{"formula": "W(110) (clean surface)", "case": "reaction Ru(tmm)(CO)3 → Ru(tmm)(CO)2* + CO* (Ru(tmm)(CO)3 = tricarbonyl(trimethylenemethane)ruthenium) at a full inhibitor layer of butanal (bound by butanal → C4H7O* + ½ H2; 4.0 per nm²), 1.48 nm² supercell, gas pressure 10 Pa", "xc": "transition-state theory on rev-vdW-DF2//r2SCAN+rVV10", "remark": "not checked against measurements; the inhibitors move aside, over an unknown barrier; with estimated vibrations", "Arrhenius E_a of the reaction from the adsorbed state at 250 °C [eV]": 1.24, "log10 of the surface reaction rate constant relative to the adsorbed state, k in s⁻¹, T = 250 °C": -1.6, "log k_b (base 10, backward reaction, s⁻¹) at 250 °C": 3.3, "log10(r_fwd / s⁻¹) per site at 250 °C, reverse reaction neglected": -12.9}
{"formula": "amorphous HfO2 with 6.7 OH per nm²", "case": "reaction O-H* + MoO2Cl2 → O-MoO2Cl* + HCl at a full inhibitor layer of butanethiol (bound by BuSH + OH* → C4H9S* + H2O; 3.3 per nm²), less one molecule per cell,, 1.19 nm² cell, gas at 10 Pa", "xc": "transition-state theory on r2SCAN+rVV10", "remark": "not checked against measurements; one patch of a glass that a learned potential made; with estimated vibrations", "Arrhenius E_a of the reaction from the adsorbed state at 400 °C [eV]": 0.55, "log10 A (s⁻¹), reaction from the adsorbed state, 400 °C": 13.2, "log10 of the surface reaction rate constant relative to the adsorbed state, k in s⁻¹, T = 400 °C": 9.1, "log k_b (base 10, backward reaction, s⁻¹) at 400 °C": 11.1, "Arrhenius desorption energy E_des of the gaseous product, T = 400 °C [eV]": 0.35, "log10 of the pre-exponential of the product desorption step in s⁻¹ at 400 °C": 15.7}
{"formula": "bare Mo(110)", "case": "reaction [C6H5N]H* + InMe3 → [C6H5N]InMe2* + CH4 (InMe3 = trimethylindium) at a full inhibitor layer of aniline (bound by aniline → C6H6N* + ½ H2; 2.6 per nm²), 1.54 nm² cell, gas at 10 Pa", "xc": "transition-state theory on rev-vdW-DF2//r2SCAN+rVV10", "remark": "not checked against measurements; its electronic state is in doubt; with estimated vibrations", "Arrhenius E_a of the reaction from the adsorbed state at 250 °C [eV]": 1.31, "log10 of the surface reaction rate constant relative to the adsorbed state, k in s⁻¹, T = 250 °C": -1.9}
{"formula": "amorphous SiO2 with 4.1 OH per nm²", "case": "reaction [C2H2N3]* + Ru(EtCp)2 → EtCp* + [C2H2N3]Ru(EtCp) (Ru(EtCp)2 = bis(ethylcyclopentadienyl)ruthenium) at a full inhibitor layer of 1,2,4-triazole (bound by triazole + OH* → C2H2N3* + H2O; 3.4 per nm²), 1.45 nm² cell, gas at 10 Pa", "xc": "transition-state theory on optB88-vdW//r2SCAN+rVV10", "remark": "not checked against measurements; a higher saddle may lie on the way; from a constrained structure, not a true saddle; one patch of a glass that a learned potential made; the slab has a lower form; with estimated vibrations", "Arrhenius E_a of the reaction from the adsorbed state at 250 °C [eV]": 3.06, "log10 of the surface reaction rate constant relative to the adsorbed state, k in s⁻¹, T = 250 °C": -18.5, "log10 of the reactive sticking coefficient at 250 °C": -28.0}
{"formula": "amorphous Si3N4 with 4.3 NH2 and 4.3 NH per nm²", "case": "reaction N-H* + Ru(EtCp)2 → N-Ru(EtCp)* + EtCpH (Ru(EtCp)2 = bis(ethylcyclopentadienyl)ruthenium) at a full inhibitor layer of trichloro(propyl)silane (bound by Si(nPr)Cl3 + H* → SiC3H7Cl2* + HCl; 2.6 per nm²), 1.16 nm² cell, gas at 10 Pa", "xc": "transition-state theory on r2SCAN+rVV10", "remark": "not checked against measurements; a higher saddle may lie on the way; its edge-sharing tetrahedra may be unusually reactive; one patch of a glass that a learned potential made; the slab has a lower form; with estimated vibrations", "Arrhenius E_a of the reaction from the adsorbed state at 250 °C [eV]": 4.08, "log10 A (s⁻¹), reaction from the adsorbed state, 250 °C": 12.9, "log10 of the surface reaction rate constant relative to the adsorbed state, k in s⁻¹, T = 250 °C": -26.4, "log k_b (base 10, backward reaction, s⁻¹) at 250 °C": 2.5, "log10 of the reactive sticking coefficient at 250 °C": -37.6}
{"formula": "Ru(0001) (clean surface)", "case": "reaction Ru(EtCp)2 → C14H17Ru* + H* (by C-H scission; Ru(EtCp)2 = bis(ethylcyclopentadienyl)ruthenium) at a full inhibitor layer of benzenethiol (bound by PhSH → C6H5* + S* + ½ H2; 1.9 per nm²), 1.57 nm² supercell, gas pressure 10 Pa", "xc": "transition-state theory on optB88-vdW//r2SCAN+rVV10", "remark": "not checked against measurements; an unconfirmed saddle; the inhibitors move aside, over an unknown barrier; with estimated vibrations", "Arrhenius E_a of the reaction from the adsorbed state at 250 °C [eV]": 2.54, "log10 of the surface reaction rate constant relative to the adsorbed state, k in s⁻¹, T = 250 °C": -11.7, "log k_b (base 10, backward reaction, s⁻¹) at 250 °C": -0.9, "log10 of the reactive sticking coefficient at 250 °C": -21.2}
{"formula": "amorphous Ta₂O₅ with 4.7 OH/nm²", "case": "reaction O-H* + MoO2Cl2 → O-MoO2Cl* + HCl at a full inhibitor layer of acetic acid (bound by AcOH + OH* → C2H3O2* + H2O; 3.9 per nm²), less one molecule per cell,, 1.27 nm² supercell, gas pressure 10 Pa", "xc": "transition-state theory on rev-vdW-DF2//r2SCAN+rVV10", "remark": "not checked against measurements; from a constrained structure, not a true saddle; one patch of a glass that a learned potential made; the slab has a lower form; with estimated vibrations", "Arrhenius E_a of the reaction from the adsorbed state at 400 °C [eV]": 1.28, "log10 of the surface reaction rate constant relative to the adsorbed state, k in s⁻¹, T = 400 °C": 3.6, "log10 of the reactive sticking coefficient at 400 °C": -4.4}
{"formula": "amorphous Al2O3 with 7.2 OH per nm²", "case": "reaction C6H6N* + H2 → aniline + H* at a full inhibitor layer of aniline (bound by aniline + OH* → C6H6N* + H2O; 4.5 per nm²), 1.11 nm² cell, gas at 10 Pa", "xc": "transition-state theory on r2SCAN+rVV10", "remark": "this method missed its lab check on layers' densities and losses; one patch of a glass that a learned potential made; the slab has a lower form", "Arrhenius E_a of the reaction from the adsorbed state at 250 °C [eV]": 1.72, "log10 A (s⁻¹), reaction from the adsorbed state, 250 °C": 11.7, "log10 of the surface reaction rate constant relative to the adsorbed state, k in s⁻¹, T = 250 °C": -4.8, "log k_b (base 10, backward reaction, s⁻¹) at 250 °C": 7.7, "log10 of the reactive sticking coefficient at 250 °C": -19.0}
{"formula": "TiN (100), bare", "case": "reaction [CO2]H* + RuO4 → [CO2]ORuO2(OH)* at a full inhibitor layer of HCOOH (bound by HCOOH → CHO2* + ½ H2; 5.6 per nm²), 1.78 nm² supercell, gas pressure 10 Pa", "xc": "transition-state theory on rev-vdW-DF2//r2SCAN+rVV10", "remark": "not checked against measurements; its electronic state is in doubt; the adsorbed precursor is ionized, so this holds only at about one per cell; with estimated vibrations", "Arrhenius E_a of the reaction from the adsorbed state at 250 °C [eV]": 0.54, "log10 of the surface reaction rate constant relative to the adsorbed state, k in s⁻¹, T = 250 °C": 5.6}
{"formula": "bare Cu(111)", "case": "reaction [C6H5S]* + HfCl4 → Cl* + [C6H5S]HfCl3 at a full inhibitor layer of benzenethiol (bound by PhSH → C6H5S* + ½ H2; 5.4 per nm²), 1.48 nm² cell, gas at 10 Pa", "xc": "transition-state theory on optB88-vdW//r2SCAN+rVV10", "remark": "not checked against measurements; a higher saddle may lie on the way; an inhibitor lifts off the surface, over an unknown barrier; from a constrained structure, not a true saddle; with estimated vibrations", "Arrhenius E_a of the reaction from the adsorbed state at 250 °C [eV]": 0.95, "log10 of the surface reaction rate constant relative to the adsorbed state, k in s⁻¹, T = 250 °C": 3.6, "log k_b (base 10, backward reaction, s⁻¹) at 250 °C": 10.1, "log10 of the reactive sticking coefficient at 250 °C": -9.3}
{"formula": "amorphous InGaZnO₄ with 6.9 OH/nm²", "case": "reaction O-H* + Ru(tmm)(CO)3 → O-Ru(CO)3(tmm·H)* (Ru(tmm)(CO)3 = tricarbonyl(trimethylenemethane)ruthenium), 1.16 nm² supercell, gas pressure 10 Pa", "xc": "transition-state theory on HSE06-D3(BJ)//r2SCAN+rVV10", "remark": "r2SCAN+rVV10 missed its lab check on sticking probabilities; a lower path may exist; one patch of a glass that a learned potential made; the saddle may be that of another motion; the slab has a lower form", "Arrhenius E_a of the reaction from the adsorbed state at 250 °C [eV]": 1.20, "log10 of the surface reaction rate constant relative to the adsorbed state, k in s⁻¹, T = 250 °C": 0.8, "log k_b (base 10, backward reaction, s⁻¹) at 250 °C": 3.3, "log10(r_fwd / s⁻¹) per site at 250 °C, reverse reaction neglected": -4.6}
{"formula": "Si(100)-(2×1), with one H on each dimer atom", "case": "reaction Si-H* + SiHCl3 → Si-Cl* + SiH2Cl2, 1.18 nm² cell, gas at 10 Pa", "xc": "transition-state theory on optB88-vdW//r2SCAN+rVV10", "remark": "r2SCAN+rVV10 missed its lab check on sticking probabilities", "Arrhenius E_a of the reaction from the adsorbed state at 250 °C [eV]": 1.48, "log10 of the surface reaction rate constant relative to the adsorbed state, k in s⁻¹, T = 250 °C": -1.8, "log k_b (base 10, backward reaction, s⁻¹) at 250 °C": -1.6, "log10 of the reactive sticking coefficient at 250 °C": -14.8}